Calculated properties

| formula | symmetry | system | method | remark | density of electronic states g(E) within roughly 0.4 eV on either side of the Fermi level [states/eV per atom] |
|---|---|---|---|---|---|
| C6Ta3TiV2 | P3m1, trigonal | germanium-for-carbon substitution (site 2 of 6), substitution level 1/24 | r2SCAN+rVV10 | doubtful: the cells may differ in a second way, such as a distortion that only some of them made, so their differences needn't come from the stated change | 0.369 |